VRu3 [Pm-3m] by PET-OMat-S (machine-learned potential) => average volume per atom 13.7 Å3/atom
Zr2PtNiSi4 [Pm], +3% biaxial strain in the (100) plane, other dimensions held by DFT-PBEsol => D(E) averaged from about 0.2 eV below to about 0.2 eV above EF 0.555 states/eV per atom, strain energy 26.80 meV atom⁻¹, average in-plane stress (σxx + σyy)/2 (tensile > 0) 8.642 GPa
cubic stannous selenide [Pm-3m] by WC => D(E) averaged from about 0.2 eV below to about 0.2 eV above EF 0.509 states/eV per atom, avg. Fermi velocity vF 7.546 10⁵ m/s
trigonal Ta2VSiC4 [P3m1] by PET-OMAD-S (machine-learned potential) => average volume per atom 12.4 Å3/atom
monoclinic NbSn2Se2S4 [C2/m], -1.5% biaxial strain in the (001) plane by HSE06+D3(BJ) => average volume per atom 21.4 Å3/atom
trigonal Sn5S7 [P-3m1], +1.6% biaxial strain in the (0001) plane by r2SCAN+rVV10 => calculated bandgap 0.00 eV
tetragonal Sc5Sb4S [I4/mmm] by DFT-r2SCAN => formation energy -1.29 eV atom⁻¹
La2NiCuSi4 [Amm2] by DFT-r2SCAN => average volume per atom 18.3 Å3/atom